DFT results

the reaction Ru(dmbd)(CO)3* → Ru(dmbd)(CO)2* + CO* on Ru(0001) (dmbd: 2,3-dimethylbutadiene) was studied in r²SCAN+rVV10//rev-vdW-DF2 (remark: the same calculation in rev-vdW-DF2 missed its lab check; a ligand is bound by another atom than usual), where its activation barrier relative to the adsorbed reactant equals 0.17 eV.
Within RPBE//rev-vdW-DF2, CH3C(CH)CH* → CH3CCH* + CH* on Mo(321) is found to have an activation barrier relative to the adsorbed reactant of 0.84 eV.
the reaction CH2CH* → C2H2* + H* on Al/Ir-terminated IrAl(110) was studied in r²SCAN+rVV10//rev-vdW-DF2 (remark: the same calculation in rev-vdW-DF2 missed its lab check), where its activation barrier relative to the adsorbed reactant equals 0.51 eV.
the surface reaction CH3CH(CH3)OH_ads → CH3C(CH3)OH_ads + H_ads on single-crystal Co(0001) was studied in r²SCAN+rVV10//rev-vdW-DF2 (remark: the same calculation in rev-vdW-DF2 missed its lab check), where its activation barrier relative to the adsorbed reactant equals 1.06 eV and its transition-state energy relative to the gas-phase reactant equals 0.22 eV.
bond scission in CH3NH* yielding CH2NH* + H* on hexagonal MoSi2(10-11) terminated by Si atoms was studied in RPBE//rev-vdW-DF2, where its activation barrier relative to the adsorbed reactant equals 1.57 eV.
Within optB88-vdW//rev-vdW-DF2, CCHC(O)CHCC* dissociation into CCHC(O)CHC* and C* on Rh(211) (remark: the same calculation in rev-vdW-DF2 missed its lab check) is found to have an activation barrier relative to the adsorbed reactant of 1.10 eV.
Within rev-vdW-DF2, the reaction MoO(NH2)Cl2* → MoO(HCl)(NH)Cl* on Mo/N-terminated β-Mo2N(001) (remark: this method missed its lab check) is found to have an activation barrier relative to the adsorbed reactant of 2.80 eV.
the reaction Ta((CH3)3CN)(NH2)* → Ta((CH3)3CN)(NH)* + H* on N-terminated ε-TaN(10-11) was studied in optB88-vdW//rev-vdW-DF2 (remark: the same calculation in rev-vdW-DF2 missed its lab check; the barrier may be too low, as DFT didn't follow the whole path), where its activation barrier relative to the adsorbed reactant equals 1.21 eV.